Simulation summary

Within DFT (r2SCAN), Ir3Ni2Tb [P6/mmm] is found to have a bulk modulus of 230 GPa.
Within DFT (r2SCAN), TbCuAsH [P4/nmm] is found to have a bulk modulus of 96 GPa.
Tl$_{2}$Cu$_{2}$SnTe$_{4}$ [Fmm2] was studied in DFT (r2SCAN), where its bulk modulus equals 29 GPa.
Ti$_{3}$Ru [Immm] was studied in DFT (r2SCAN), where its bulk modulus equals 156 GPa.
SrSn$_{3}$Te$_{4}$ [P4/mmm] was studied in r2SCAN+rVV10, where its bulk modulus equals 41 GPa.
Ca$_{3}$MoN$_{4}$ [Pmn2$_{1}$] was studied in DFT (r2SCAN), where its bulk modulus equals 88 GPa.
Within DFT (r2SCAN), WMo$_{3}$ [Fm$\bar{3}$m] is found to have a bulk modulus of 285 GPa.
Pu6In2C [Fm-3m] was studied in DFT (r2SCAN), where its bulk modulus equals 60 GPa.